Simulation summary

Br5Pb2Rb [I4/mcm, #140], V_Rb^× defect, simulation box of 32 atoms by r²SCAN → mean radial shift ⟨Δr⟩ of the defect's first neighbours (negative if inward) 0.073 Å, largest displacement of a host atom 0.139 Å
MoSeTe3Zr [P3m1, #156] by TM → density of electronic states g(E) within roughly 0.4 eV on either side of the Fermi level 0.390 states/eV per atom
Ag3Bi2CsRb2 [R-3m, #166], Zn_Ag defect, 1 out of 12 by r²SCAN → cell parameter a 6.523 Å, c 23.65 Å, mean distance between the dopant and its 2 nearest neighbours 2.654 Å, atomic volume change ΔΩ/Ω0 -0.011 %
MgYZn4 [P6/mmm, #191], V_Y^× defect, 36-atom cell, chemical potentials of the pure elements by GGA-PBEsol → formation energy E_f 3.29 eV
NbRu3TaTi [P4mm, #99], Zr_Ta defect, 1 out of 4 by optB86b-vdW → density of electronic states g(E) within roughly 0.4 eV on either side of the Fermi level 0.821 states/eV per atom
Sr6Pt2Au [P-31m] by GGA-PBEsol → elastic stiffness c33 41.48 GPa, elastic stiffness c44 14.06 GPa, Voigt-Reuss-Hill Poisson ratio ν_VRH 0.317, isotropic aggregate VP 2.839 km s⁻¹, speed of sound (shear waves, polycrystal) 1.469 km s⁻¹, Debye temperature ΘD from the average sound velocity 146.6 K
Ge3P4RuSn [P1, #1] by HSE → mean Sn–neighbor distance (4 nearest neighbors) 2.485 Å
Ga3InP3Sb [Pm, #6], V_Ga^× defect (next to 4 P), 32-atom cell, chemical potentials of the pure elements by LDA (remark: doubtful: it includes the strain energy of another functional's geometry) → formation energy E_f 3.68 eV
Al4As3Ga2Sb3 [Pm, #6], V_As^× defect (site 2 of 3), simulation box of 24 atoms by TASK (remark: doubtful) → net spin magnetic moment per cell 0.333 μB, largest on-site spin moment 0.041 μB
AgAl [Fd-3m], (001) surface, 10.0 Å film by r²SCAN (remark: doubtful) → density of electronic states g(E) within roughly 0.2 eV on either side of the Fermi level 0.368 states/eV per atom
YHOS [P21/m], (010) surface, 9.7 Å film by optB86b-vdW (remark: doubtful: it includes the strain energy of another functional's geometry) → surface energy per unit area 0.93 J m⁻²
HgAl2Se2Te2 [C2] by HSE → calculated Eg 1.94 eV
A7 Sb, Li_Sb defect, 1 out of 32 by PET-MAD-S 1.6 (machine-learned potential) → substitutional energy -0.16 eV
Ga2MnNi3V2 [Pn-3m, #224] by GGA-PBEsol → density of electronic states g(E) within roughly 0.4 eV on either side of the Fermi level 0.937 states/eV per atom, formation energy referenced to the Fm-3m phases of VMn2Ga and VNi2Ga 1.199 meV/atom
Br10Cs4IrRh [I4/mmm, #139] by HSE → total magnetic moment per atom 0.00 μ_B/atom
FeScSi(100) surface [P4/nmm, #129], film 7.8 angstroms in thickness by HSE → calculated Eg 0.00 eV
CsH2O2P [Pnma, #62] by rSCAN (remark: doubtful: it includes the strain energy of another functional's geometry) → formation energy from the elements -1.46 eV per atom
C15 Co2Ta, Nb_Co defect, 1 out of 16 by GGA-PBEsol → substitutional energy 0.76 eV
Ag2MgZn [Fm-3m, #225], Li_Mg defect, 1 out of 8 by HSE (remark: doubtful) → substitutional energy -0.04 eV
In6NP5 [Pmm2] by r²SCAN → cell parameter a 4.067 Å, b 12.29 Å, c 5.711 Å
BaCaSr4(101) surface [P4/mmm, #123], film 13.3 angstroms in thickness by r²SCAN → work function 2.49 eV
SeTe4Zn5 [Cm, #8] by HSE12s → calculated largest eigenvalue gap in the neighborhood of the Fermi level 2.255 eV, calculated energy gap between occupied and unoccupied states 2.255 eV
hcp Ru [P63/mmc], Au substituting for Ru, 1 in 36 by LDA → density of electronic states g(E) within roughly 0.4 eV on either side of the Fermi level 0.799 states/eV per atom
ScZr4Se8 [R-3m] by optB86b-vdW → density of electronic states g(E) within roughly 0.4 eV on either side of the Fermi level 0.442 states/eV per atom
Si2Te3 [P-31m, #162] by HSE (remark: doubtful: it includes the strain energy of another functional's geometry) → formation energy from the elements 0.01 eV per atom [experiment: Si2Te3 (P-31c): formation enthalpy -18.6 kcal/mol (298 K)]
K2Pt [Fm-3m, #225], Cs_K defect, 1 out of 16 by r2SCAN+D3(BJ)+SOC → calculated largest eigenvalue gap in the neighborhood of the Fermi level 1.172 eV, calculated energy gap between occupied and unoccupied states 1.172 eV
α-cristobalite BeF2(001) surface [P41212, #92], film 6.6 angstroms in thickness by v2-sregTM → CBM depth below vacuum 2.53 eV
ZnHg3SSeTe2 [Fmm2] by Stillinger-Weber (force field) → bulk modulus 53 GPa
Ni5Pd2Pt [Pmm2, #25], Pd_Pt^× defect, simulation box of 32 atoms by EV93 → density of electronic states g(E) within roughly 0.4 eV on either side of the Fermi level 1.376 states/eV per atom, DOS spin polarization near EF -66.22 %, net spin magnetic moment per cell 18.73 μB, largest on-site spin moment 0.825 μB
Ti2GaC MAX phase [P63/mmc] by r2SCAN+rVV10+SOC → density of electronic states g(E) within roughly 0.2 eV on either side of the Fermi level 0.330 states/eV per atom
Cd5SSe2Te2 [C2/m, #12] by HSE → calculated Eg 0.00 eV
NbS2Se2Sn2Te2 [Cm, #8] by rev-vdW-DF2 (remark: doubtful: it includes the strain energy of another functional's geometry) → formation energy referenced to the C2/m phases of NbSn2S4Se2 and NbSn2Te4Se2 -7.484 meV/atom